Calculated properties

Formula  Case  Functional  Remark  ΔBE(F 1s) vs. F bonded to W in WF₆(g) [eV]
bare m-HfO₂(001) surface  F atom (bonded to W, and to Hf of the surface; F-W 2.15 Å, F-surface Hf 2.13 Å) of intact adsorbed WF6, surface coverage 0.95 nm⁻²  HSE06 ΔSCF on r²SCAN+rVV10 geometries  not checked against measurements; the surface is metastable, as it has a lower form; at best metastable, as a reacted form is lower; a bond of the surface opens  -2.24